First-principles data

Formula  Symmetry  Case  Method  Theoretical band-gap energy [eV]
monoclinic Ru3PtGeSi3  Pm  -  DFT-LDA  0.00
orthorhombic CdHgSeTe  Pmm2  -  HSE06 hybrid DFT  0.54
TiVGe4  F222  -1.6% biaxial strain in the (001) plane  DFT-LDA  0.00
cubic BiRbK2Cl6  Fm-3m  -  HSE06@PBE  4.71